Computed values

DFT-r2SCAN predicts that rhombohedral Sr₃LaPd₈ in R3m has an interband ε2 (3 eV) of 14 and an interband ε2 (5 eV) of 6.6.
DFT-r2SCAN predicts that Ruddlesden-Popper Ba₂RuO₄ has an interband ε2 (0.5 eV) of 0.17, an interband ε2 (0.75 eV) of 0.04, an interband ε2 (1 eV) of 0.01, an interband ε2 (1.25 eV) of 0.01, an interband ε2 (1.5 eV) of 0.03 and an interband ε2 (2 eV) of 0.63.
DFT-r2SCAN gives tetragonal Ag₃Zn₄ in I4/mmm an interband ε2 (0.5 eV) of 42, an interband ε2 (0.75 eV) of 27, an interband ε2 (1 eV) of 13, an interband ε2 (1.25 eV) of 7.0, an interband ε2 (1.5 eV) of 8.4 and an interband ε2 (2 eV) of 18.
DFT-r2SCAN gives BaSc2Pt9 in R-3m an interband ε2 (0.5 eV) of 65, an interband ε2 (0.75 eV) of 49, an interband ε2 (1 eV) of 47, an interband ε2 (1.25 eV) of 46, an interband ε2 (1.5 eV) of 41 and an interband ε2 (2 eV) of 27.
DFT-r2SCAN gives rhombohedral La₂MgIrO₆ in R3̄ an interband ε2 (3 eV) of 1.5 and an interband ε2 (5 eV) of 0.46.
DFT-r2SCAN predicts that monoclinic Ca₅Al₄ in C2/m has an interband ε2 (0.5 eV) of 61, an interband ε2 (0.75 eV) of 30, an interband ε2 (1 eV) of 24, an interband ε2 (1.25 eV) of 25, an interband ε2 (1.5 eV) of 22 and an interband ε2 (2 eV) of 15.
DFT-r2SCAN gives orthorhombic Rb₂Au₃ in Immm an interband ε2 (3 eV) of 3.4 and an interband ε2 (5 eV) of 3.4.
DFT-r2SCAN predicts that hexagonal ZrZn₂ in P6/mmm has an interband ε2 (3 eV) of 9.7 and an interband ε2 (5 eV) of 12.
DFT-r2SCAN gives inverse Heusler Fe₂CoGe an interband ε2 (3 eV) of 15 and an interband ε2 (5 eV) of 6.8.
r²SCAN+rVV10 gives orthorhombic Ca₃Bi₂O in Cmcm an interband ε2 (3 eV) of 7.3 and an interband ε2 (5 eV) of 7.2.
DFT-r2SCAN predicts that six-layer hexagonal barium ruthenate has an interband ε2 (0.5 eV) of 34, an interband ε2 (0.75 eV) of 15, an interband ε2 (1 eV) of 6.2, an interband ε2 (1.25 eV) of 3.9, an interband ε2 (1.5 eV) of 2.3 and an interband ε2 (2 eV) of 1.2.
r²SCAN+rVV10 predicts that hexagonal BaZn₃Sb₃ in P6₃/m has an interband ε2 (0.5 eV) of 18, an interband ε2 (0.75 eV) of 13, an interband ε2 (1 eV) of 9.3, an interband ε2 (1.25 eV) of 8.7, an interband ε2 (1.5 eV) of 5.5 and an interband ε2 (2 eV) of 4.4.